First-principles data

MgCuZn2 (P4/mmm) by DFT-PBEsol => lowest optical-branch frequency at the BZ center (negative for an imaginary mode) 129.3 1/cm
AsCl2Br (P1, No. 1), under 2 GPa by rVV10 => lowest optical-branch frequency at the BZ center (negative for an imaginary mode) 65.95 1/cm
Cs2KNaOI2 (Immm, No. 71), under biaxial strain of +1.2% in the (001) plane by DFT-r2SCAN => lowest optical-branch frequency at the BZ center (negative for an imaginary mode) 23.96 1/cm, one-third of the trace of the high-frequency dielectric tensor 2.947, n∞ (orientational average) 1.717
HfIrCuAl (F-43m, No. 216) by HISS => lowest optical-branch frequency at the BZ center (negative for an imaginary mode) 96.24 1/cm
HfScZn2 (Fm-3m, No. 225), fixed HfTiZn2 cell by PET-OMAD-S (machine-learned potential) => lowest optical-branch frequency at the BZ center (negative for an imaginary mode) 168.8 1/cm
Rh2PtCuAl4 (R-3m, No. 166) by DFT-PBEsol => lowest optical-branch frequency at the BZ center (negative for an imaginary mode) 81.52 1/cm
HgZn7S6Te2 (P3m1, No. 156), under biaxial strain of +3% in the (0001) plane by DFT-PBEsol => lowest optical-branch frequency at the BZ center (negative for an imaginary mode) 21.87 1/cm, mean phonon thermal conductivity κph at a temperature of 300 K 3.224 W/mK, phonon thermal conductivity perpendicular to the c-axis at room temperature 3.842 W/mK, κl,avg (300 K, no isotope scattering) 3.288 W/mK
Na3TeF (Pm-3m, No. 221), -2.4% biaxial strain parallel to (001), zero out-of-plane strain by MACE-MPA-0 (machine-learned potential) => lowest optical-branch frequency at the BZ center (negative for an imaginary mode) 108.8 1/cm